Calculated properties

Formula & Space group & Theory & E$_{form}$ [eV atom⁻¹] \\
\hline
Ag2 C1 La6 N1 & P2$_1$/c & r2SCAN meta-GGA & -0.48 \\